Compound  Space group  Method  Result
monoclinic Y-Pd-Ga compound Y₂Pd₂Ga₃  C2/m  DFT (r2SCAN)  volume per atom 18.9 Å³ per atom
monoclinic Na₃Ce₂USe₆ (sodium cerium uranium selenide)  C2/m  r2SCAN+rVV10  Ce 5d orbital occupancy per atom 1.8; Ce 4f orbital occupancy per atom 1.2; occupied Ce 4f band center relative to the valence band maximum -0.48 eV; U 6d orbital occupancy per atom 2.0; U 5f orbital occupancy per atom 3.1; occupied U 5f band center relative to the valence band maximum -0.25 eV
rhombohedral K₃Y₃PuS₈ (potassium yttrium plutonium sulfide)  R3̄m  r2SCAN+rVV10  VBM offset between the two spin channels 0.50 eV; energy separation between the spin-up and spin-down conduction band minima 1.15 eV
monoclinic Pd-Ag-Au compound Pd₃AgAu₄  C2/m  DFT (r2SCAN)  Pd–Au nearest-neighbor distance 2.79 angstrom; Au–Au nearest-neighbor distance 2.84 angstrom; Pd–Ag nearest-neighbor distance 2.84 angstrom